DFT results

1. monoclinic ZrO2, Ge(Zr)-Ge(Zr) pair, charge -1, spin 1/2, about C1 symmetry, nucleus: Zr with 7 O at 2.05 to 2.27 Å, 3.64 Å from the atom with the most spin: DFT-HSE06 (remark: this charge is never the stable one; the isotropic part is numerically unsure by about 3 MHz; the isotropic part lacks core polarization) isotropic hyperfine parameter a for zirconium-91 -6.11 MHz